Computed values

r2SCAN meta-GGA predicts that YB2C(001) surface (Pbam) has an electron work function of 3.21 eV.

the study of doping limits (r2SCAN+rVV10, against HSE06's band edges) predicts that indium(III) selenide (Cc) has a p-type Fermi level limit above Ev of 0.12 eV and an n-type doping limit below the CBM of -0.56 eV.

r2SCAN meta-GGA predicts that Mg2MnO4 (P4122) has a G of 80 GPa and a Young's modulus (Y) of 207 GPa.

r2SCAN+rVV10 gives AcNbO4 (Cmc21) a calculated bandgap of 3.20 eV.

r2SCAN+rVV10, against HSE06's band edges gives the B_C defect in GeSi3C4 (P63mc) a depth of the defect's deepest level from the nearer band edge of 0.64 eV and a dopant acceptor ionization energy EA − EV of 0.64 eV.

HSE06 hybrid DFT gives the V_O[0] defect in Tl3Y5O12 (R-3) a change in total cell magnetization due to one vacancy of 0.00 μ_B.

r2SCAN meta-GGA gives La5RhSn4 (Cmcm) a G of 24 GPa and a Young's modulus (Y) of 64 GPa.

RPBE predicts that Ta5Ni13Pd2(001) surface (I4/m) has a RPBE-calculated oxygen adsorption energy ΔE_O* of -1.49 eV.

PBE0 gives Sr2HfZrO6 (R-3) a ΔHf of -3.46 eV per atom.

r2SCAN meta-GGA gives Y2AuAlO5 (P31m) (remark: or more) a mh* along the heaviest direction of 50 m_0.

r2SCAN+rVV10 predicts that Rb9Sc8O16 (Cmmm) has a bulk modulus K of 26 GPa.

r2SCAN+rVV10 gives dihafnium sulfide (P63/mmc) a bulk modulus K of 143 GPa.

r2SCANh predicts that Mg13BeSn13SiP28 (C2) has a formation energy with respect to competing phases of 13 meV/atom.

GGA-PBEsol predicts that YHf2N3 (P63mc) has a volumetric mass density of 11.07 g/cm³, a formation energy with respect to competing phases of 23 meV/atom and a Fermi-level density of states of 0.14 per eV per atom.

r2SCAN meta-GGA gives FeCo4As4 (I4/m) a V/N of 14.8 Å^3/atom.

r2SCAN meta-GGA predicts that Ra7Ba25O32 (P-6m2) has a V/N of 21.0 Å^3/atom.

r2SCAN meta-GGA predicts that the (031) surface of MoNiPd (Pmmn) (no spin) has a surface energy of 2.42 J m-2.

GGA-PBEsol predicts that Ta3VP4 (Pmm2) has a ΔHf of -0.99 eV per atom.

r2SCAN+rVV10 predicts that Na2Bi2HfTi2O10 (P21/c) (remark: or more) has a maximum directional electron effective mass of 50 m_0 and a mh* along the heaviest direction of 50 m_0.

r2SCAN+U gives Mg13Mn17O48 (P-1) a volumetric mass density of 4.20 g/cm³ and a formation energy with respect to competing phases of 35 meV/atom.

r2SCAN+U gives MnAlTi5TaO16 (P2) a bulk modulus K of 228 GPa.

r2SCAN meta-GGA predicts that BaIn2O4(011) surface (P21/c) has an ionization potential (IP) of 5.02 eV.

r2SCAN meta-GGA gives Lu2TiTa2Si4 (P41) a total magnetic moment per atom of 0.00 Bohr magnetons per atom.

r2SCAN meta-GGA gives Sc4Hf3ZrFe16 (R3m) a site magnetic moment (max.) of 2.49 μ_B, a μ_0M_s of 0.94 T, an absolute value of the spin polarization at EF of 6 % and a lowest energy among non-FM spin configurations, referenced to FM of 166 meV per magnetic atom.